{"formula": "Hf1 S2 Se2 Sn1", "sg": "Pm", "case": "freestanding sheet, 2L", "xc": "PBE+D3(BJ)", "cleaving energy [J/m2]": 0.37}
{"formula": "S1 Se1 W1", "sg": "Cm", "case": "freestanding sheet, 1-layer", "xc": "MACE-MPA-0+D3(BJ) (machine-learned potential)", "cleaving energy [J/m2]": 0.52}
{"formula": "Mo1 Se4 W1", "sg": "Pm", "case": "freestanding sheet, 1-layer", "xc": "PBE+D3(BJ)", "cleaving energy [J/m2]": 0.56}
{"formula": "cadmium chloride", "sg": "R-3m", "case": "freestanding sheet, 4L", "xc": "PBE+D3(BJ)", "cleaving energy [J/m2]": 0.20}